Simulation summary

W in place of one Si atom 4.5 Å below the Si-terminated hexagonal MoSi2(10-11) surface was studied in rev-vdW-DF2 (remark: this method missed its lab check on pure metals), where its substitution energy (W taken from solid W, Si returned to solid Si) equals 2.46 eV.